Within LAK + Landauer transport, the asymmetric 61° grain boundary (1 -1 0 1)/(8 -3 -5 -7) in hcp Ru (remark: the same calculation in r2SCAN missed its lab check; a form of nearly equal energy has another resistance) is found to have an area-specific resistance of 0.768 fΩ m², an average reflection probability R for electrons incident from the (1 -1 0 1) grain of 55.3 %, an average reflection probability R for electrons incident from the (8 -3 -5 -7) grain of 56.2 % and a Landauer conductance per unit area of 0.7266 ×10¹⁵ S/m².
the hcp Ru(0001) / 7 atomic planes of bcc Mo(110) / hcp Ru(0001) junction (bottom/middle/top, surface cell ratio 15:14:15, ε_max = 1.8%, in-plane rotation of close-packed rows between adjacent crystals 11° (lower interface), 11° (upper interface)) was studied in r2SCAN + Landauer transport (remark: this method missed its lab check on sharp joins of pure metals; an idealized interface), where its area-specific resistance equals 1.49 fΩ m², its electron reflection coefficient R (mean) equals 71.4 % and its Landauer conductance per unit area equals 0.4780 ×10¹⁵ S/m².
the C11b MoSi2(110) / Si-terminated fluorite NiSi2(111) junction (listed bottom to top, 3:4 surface-cell match, strain ≤ 1.5%, close-packed rows parallel) was studied in PBEsol + Landauer transport (remark: the same calculation in r2SCAN missed its lab check on sharp joins of pure metals; an idealized interface; sensitive to the cell, as the crystal has few channels; a lower structure may exist), where its area-specific resistance equals 8.35 fΩ m², its average reflection probability for electrons incident from the lower MoSi₂ equals 38.4 %, its average reflection probability of electrons arriving from the overlying NiSi₂ equals 87.2 % and its Landauer conductance per unit area equals 0.07521 ×10¹⁵ S/m².
Within LAK + Landauer transport, the (0001) twin boundary in WC-type TaN (remark: the same calculation in r2SCAN missed its lab check on pure metals' clean boundaries; sensitive to the cell, as the crystal has few channels; may not be converged) is found to have an area-specific resistance of 134 fΩ m², an electron reflection coefficient R (mean) of 70.8 % and a Landauer conductance per unit area of 0.005263 ×10¹⁵ S/m².
Within LAK + Landauer transport, the Σ57 (558)[1-10] symmetric tilt grain boundary in bcc Nb (remark: the same calculation in r2SCAN missed its lab check) is found to have an area-specific resistance of 0.527 fΩ m², an electron reflection coefficient R (mean) of 49.3 % and a Landauer conductance per unit area of 0.9359 ×10¹⁵ S/m².
Within LAK + Landauer transport, the bcc W(110)/TiN(111)/bcc W(110) junction with 7 atomic layers of Ti-terminated rock-salt TiN (ordered bottom → top, 10:9:10 lateral supercell, strained ≤1.3%, close-packed directions in parallel) (remark: the same calculation in r2SCAN missed its lab check on sharp joins of pure metals; an idealized interface) is found to have an area-specific resistance of 2.82 fΩ m², an electron reflection coefficient R (mean) of 66.7 % and a Landauer conductance per unit area of 0.2364 ×10¹⁵ S/m².
the Σ17 (334)[1-10] symmetric tilt grain boundary in bcc W was studied in LAK + Landauer transport (remark: the same calculation in r2SCAN missed its lab check), where its area-specific resistance equals 1.70 fΩ m², its electron reflection coefficient R (mean) equals 55.4 % and its Landauer conductance per unit area equals 0.3269 ×10¹⁵ S/m².
Within r2SCAN + Landauer transport, the fcc Ir(111) / one sheet of 2H-TaS2 / fcc Ir(111) junction (listed from the bottom up, matched at 13:9:13 surface cells, strained by up to 1%, each crystal's close-packed rows turned from the last one's by 14° then 14°, the two leads twinned, taking the sheet's zigzag rows) (remark: this method missed its lab check on sharp joins of pure metals; an idealized interface) is found to have an area-specific resistance of 3.33 fΩ m², an electron reflection coefficient R (mean) of 86.2 % and a Landauer conductance per unit area of 0.2585 ×10¹⁵ S/m².
Within LAK + Landauer transport, 7 atomic planes of B1 TiN(111), N-terminated, between CsCl-type RuSi(110) electrodes (bottom/middle/top, surface cell ratio 7:11:7, ε_max = 2.6%, in-plane rotation of close-packed rows between adjacent crystals 17° (lower interface), 17° (upper interface)) (remark: the same calculation in r2SCAN missed its lab check on sharp joins of pure metals; an idealized interface) is found to have an area-specific resistance of 8.43 fΩ m², an electron reflection coefficient R (mean) of 77.6 % and a Landauer conductance per unit area of 0.09202 ×10¹⁵ S/m².
Within LAK + Landauer transport, the W/Ti₃SiN₄/W sandwich with bcc (110) leads and ~10 Å of melt-quenched Ti₃SiN₄ (min. energy over 3 small samples, stack read from bottom to top, orientation relationship: close-packed rows parallel) (remark: the same calculation in r2SCAN missed its lab check on sharp joins of pure metals; a learned potential made the glass) is found to have an area-specific resistance of 9.05 fΩ m², an electron reflection coefficient R (mean) of 86.4 % and a Landauer conductance per unit area of 0.09540 ×10¹⁵ S/m².
Within LAK + Landauer transport, iridium on the aluminum sublattice at the asymmetric Σ75 boundary between (3 -4 0) and (2 -11 10) grains of CsCl-type IrAl misoriented by 52.2° (antisite coverage 5.95 atoms/nm², most stable arrangement identified) (remark: the same calculation in r2SCAN missed its lab check on pure metals' clean boundaries; may not be converged) is found to have an area-specific resistance of 11.6 fΩ m², an electron reflection coefficient R (mean) of 76.6 % and a Landauer conductance per unit area of 0.06582 ×10¹⁵ S/m².
Within LAK + Landauer transport, the heterophase boundary joining fcc Cu(111) to C40-structured TaSi₂(0001) (bottom-up sequence, lattice matching 13:4 (surface cells), largest strain 2.4%, in-plane rotation of close-packed rows 14° per successive crystal) (remark: the same calculation in r2SCAN missed its lab check on sharp joins of pure metals; an idealized interface) is found to have an area-specific resistance of 3.18 fΩ m², a mean electron reflection probability for incidence from the lower Cu of 81.9 %, an average reflection probability of electrons arriving from the overlying TaSi₂ of 45.8 % and a Landauer conductance per unit area of 0.2010 ×10¹⁵ S/m².
Within LAK + Landauer transport, the Si-terminated fluorite CoSi2(111) / C11b WSi2(110) junction (listed bottom to top, 4:3 surface-cell match, strain ≤ 2.3%, close-packed rows parallel) (remark: the same calculation in r2SCAN missed its lab check on sharp joins of pure metals; an idealized interface; sensitive to the cell, as the crystal has few channels) is found to have an area-specific resistance of 13.4 fΩ m², an average reflection probability for electrons incident from the lower CoSi₂ of 93.0 %, an average reflection probability of electrons arriving from the overlying WSi₂ of 57.4 % and a Landauer conductance per unit area of 0.05603 ×10¹⁵ S/m².
the Σ13 (31-40)[0001] symmetric tilt grain boundary in hcp Hf was studied in r2SCAN + Landauer transport (remark: this method missed its lab check; may depend on the cell's size), where its area-specific resistance equals 4.19 fΩ m², its electron reflection coefficient R (mean) equals 68.3 % and its Landauer conductance per unit area equals 0.1631 ×10¹⁵ S/m².
the fcc Cu(111)/C/fcc Cu(111) junction with 7.5 C atoms per nm² (layers from bottom to top, close-packed rows in parallel, the two leads related by a twin) was studied in LAK + Landauer transport (remark: the same calculation in r2SCAN missed its lab check on sharp joins of pure metals; an idealized interface; a lower structure may exist), where its area-specific resistance equals 0.581 fΩ m², its electron reflection coefficient R (mean) equals 39.4 % and its Landauer conductance per unit area equals 0.6776 ×10¹⁵ S/m².
the Σ13 (31-40)[0001] symmetric tilt grain boundary in hcp Ti was studied in LDA + Landauer transport (remark: the same calculation in r2SCAN missed its lab check; a lower structure may exist; its magnetic state is unsure), where its area-specific resistance equals 2.13 fΩ m², its electron reflection coefficient R (mean) equals 57.4 % and its Landauer conductance per unit area equals 0.2701 ×10¹⁵ S/m².
Within PBEsol + Landauer transport, the Σ99 (557)[1-10] symmetric tilt grain boundary in fcc Ir (remark: the same calculation in r2SCAN missed its lab check; a lower structure may exist) is found to have an area-specific resistance of 0.551 fΩ m², an electron reflection coefficient R (mean) of 51.7 % and a Landauer conductance per unit area of 0.9380 ×10¹⁵ S/m².
Within PBEsol + SOC + Landauer transport, the Σ5 (430)/(100)[001] asymmetric tilt grain boundary in bcc Ta (remark: the same calculation in r2SCAN missed its lab check) is found to have an area-specific resistance of 0.734 fΩ m², an average reflection probability R for electrons incident from the (430) grain of 56.1 %, an average reflection probability R for electrons incident from the (100) grain of 57.3 % and a Landauer conductance per unit area of 0.7719 ×10¹⁵ S/m².
the CsCl-type RuAl(110) / about 10 Å of melt-quenched Ta2N / CsCl-type RuAl(110) junction (min. energy over 3 small samples, stack read from bottom to top, orientation relationship: close-packed rows parallel) was studied in LAK + Landauer transport (remark: the same calculation in r2SCAN missed its lab check on sharp joins of pure metals; a learned potential made the glass; the film has at least partly crystallized), where its area-specific resistance equals 4.82 fΩ m², its electron reflection coefficient R (mean) equals 86.7 % and its Landauer conductance per unit area equals 0.1798 ×10¹⁵ S/m².
Within r2SCAN + Landauer transport, the fcc Rh(111) / about 15 Å of melt-quenched TiN / fcc Rh(111) junction (the lowest in energy of 3 small samples, listed from the bottom up, close-packed rows parallel, the two leads aligned) (remark: this method missed its lab check on sharp joins of pure metals; a learned potential made the glass; the film is partly ordered; it has moments that may be an artifact) is found to have an area-specific resistance of 6.47 fΩ m², an electron reflection coefficient R (mean) of 93.5 % and a Landauer conductance per unit area of 0.1444 ×10¹⁵ S/m².
Within r2SCAN + Landauer transport, the MoP (22-43) twin boundary (WC type) (remark: this method missed its lab check on pure metals' clean boundaries) is found to have an area-specific resistance of 2.23 fΩ m², an electron reflection coefficient R (mean) of 60.1 % and a Landauer conductance per unit area of 0.2693 ×10¹⁵ S/m².
Within PBEsol + Landauer transport, the asymmetric 52.2° grain boundary (5 -11 3)/(-5 -9 7) (Σ31) in CsCl-type NiAl (remark: the same calculation in r2SCAN missed its lab check on pure metals' clean boundaries; may depend on the cell's size; a form of nearly equal energy has another resistance; may not be converged) is found to have an area-specific resistance of 0.653 fΩ m², an average reflection probability R for electrons incident from the (5 -11 3) grain of 39.5 %, an average reflection probability R for electrons incident from the (-5 -9 7) grain of 41.9 % and a Landauer conductance per unit area of 0.6228 ×10¹⁵ S/m².
the L12 Al3Sc(111) / 1 atomic plane of rock-salt TiN(001) / L12 Al3Sc(111) junction (lowest layer first, 2D unit cells matched 3:10:3, largest strain 2.3%, close-packed atomic rows parallel, two aligned leads) was studied in PBEsol + Landauer transport (remark: the same calculation in r2SCAN missed its lab check on sharp joins of pure metals; an idealized interface), where its area-specific resistance equals 1.67 fΩ m², its electron reflection coefficient R (mean) equals 47.7 % and its Landauer conductance per unit area equals 0.2852 ×10¹⁵ S/m².
Within LAK + Landauer transport, the Pd3Si-terminated Fe2P-type Pd2Si(0001) / 7.4 Cl atoms per nm² / Pd3Si2-terminated Fe2P-type Pd2Si(0001) junction (bottom-to-top order, close-packed directions parallel, both leads aligned) (remark: the same calculation in r2SCAN missed its lab check on sharp joins of pure metals; an idealized interface) is found to have an area-specific resistance of 8.47 fΩ m², an electron reflection coefficient R (mean) of 80.2 % and a Landauer conductance per unit area of 0.09469 ×10¹⁵ S/m².
the asymmetric 35.4° grain boundary (1 -4 1)/(-11 -4 5) (Σ27) in fcc Au was studied in LAK + Landauer transport (remark: the same calculation in r2SCAN missed its lab check; a form of nearly equal energy has another resistance), where its area-specific resistance equals 0.205 fΩ m², its average reflection probability R for electrons incident from the (1 -4 1) grain equals 15.6 %, its average reflection probability R for electrons incident from the (-11 -4 5) grain equals 14.8 % and its Landauer conductance per unit area equals 0.7447 ×10¹⁵ S/m².
the asymmetric (2 -1 -3)/(-3 1 -16) interface between Os₂Al₃-type Ru₂Al₃ grains misoriented by 82° was studied in PBEsol + Landauer transport (remark: the same calculation in r2SCAN missed its lab check on pure metals' clean boundaries; a form of nearly equal energy has another resistance), where its area-specific resistance equals 3.59 fΩ m², its average reflection probability R for electrons incident from the (2 -1 -3) grain equals 65.5 %, its average reflection probability R for electrons incident from the (-3 1 -16) grain equals 57.9 % and its Landauer conductance per unit area equals 0.1718 ×10¹⁵ S/m².
Within PBEsol + Landauer transport, the bcc Mo(110) / D022 Al3Ta(112) junction (listed bottom to top, 12:3 surface-cell match, strain ≤ 1%, close-packed rows parallel) (remark: the same calculation in r2SCAN missed its lab check on sharp joins of pure metals; an idealized interface; sensitive to the cell, as the crystal has few channels) is found to have an area-specific resistance of 6.63 fΩ m², a mean electron reflection probability for incidence from the lower Mo of 92.2 %, an average reflection probability of electrons arriving from the overlying Al₃Ta of 33.3 % and a Landauer conductance per unit area of 0.09475 ×10¹⁵ S/m².
Within PBEsol + Landauer transport, the B20 CoSi(001) / 7.8 N atoms per nm² / B20 CoSi(001) junction (listed from the bottom up, close-packed rows parallel) (remark: the same calculation in r2SCAN missed its lab check on sharp joins of pure metals; an idealized interface; sensitive to the cell, as the crystal has few channels; may not be converged; its magnetic state is unsure; a lower structure may exist) is found to have an area-specific resistance of 36.9 fΩ m², an electron reflection coefficient R (mean) of 73.5 % and a Landauer conductance per unit area of 0.01989 ×10¹⁵ S/m².
the hcp Ti(0001) / fcc Cu(111) junction (listed from the bottom up, matched at 3:4 surface cells, strained by up to 0.3%, each crystal's close-packed rows turned from the last one's by 30°) was studied in LAK + Landauer transport (remark: the same calculation in r2SCAN missed its lab check; an idealized interface; may not be converged), where its area-specific resistance equals 5.12 fΩ m², its mean electron reflection probability for incidence from the lower Ti equals 76.0 %, its mean electron reflectivity seen from the upper Cu equals 85.8 % and its Landauer conductance per unit area equals 0.1581 ×10¹⁵ S/m².
Within LAK + Landauer transport, the asymmetric (3 -2 5)/(-4 1 -5) interface between MnP-type NiSi grains misoriented by 96° (remark: the same calculation in r2SCAN missed its lab check on pure metals' clean boundaries; a lower structure may exist) is found to have an area-specific resistance of 2.17 fΩ m², an average reflection probability R for electrons incident from the (3 -2 5) grain of 56.2 %, an average reflection probability R for electrons incident from the (-4 1 -5) grain of 57.0 % and a Landauer conductance per unit area of 0.2613 ×10¹⁵ S/m².
the fcc Ir(111) / 4 atomic planes of CsCl-type RuAl(110) / fcc Ir(111) junction (listed from the bottom up, matched at 15:8:15 surface cells, strained by up to 2.2%, close-packed rows parallel, the two leads twinned) was studied in PBEsol + SOC + Landauer transport (remark: the same calculation in r2SCAN missed its lab check on sharp joins of pure metals; an idealized interface), where its area-specific resistance equals 1.99 fΩ m², its electron reflection coefficient R (mean) equals 78.1 % and its Landauer conductance per unit area equals 0.3925 ×10¹⁵ S/m².
Within LAK + Landauer transport, fcc-Cu(111)/rs-TaC(001)/fcc-Cu(111) with a 4-atomic-layer TaC film (layers given from bottom to top, coincidence supercell of 9:5:9 surface cells, strain ≤ 1.3%, close-packed directions rotated by 16° then 16° from one crystal to the next, both leads in the same orientation) (remark: the same calculation in r2SCAN missed its lab check on sharp joins of pure metals; an idealized interface) is found to have an area-specific resistance of 2.07 fΩ m², an electron reflection coefficient R (mean) of 69.8 % and a Landauer conductance per unit area of 0.3368 ×10¹⁵ S/m².